Simulation summary

Formula & Symmetry & Method & Bulk modulus B_0 [GPa] \\
\hline
tetragonal Hf2Fe2Ir2InGa & P-4m2 & PET-OMat-S (machine-learned potential) & 177 \\
tetragonal V7Cu & I4/mmm & r²SCAN & 191 \\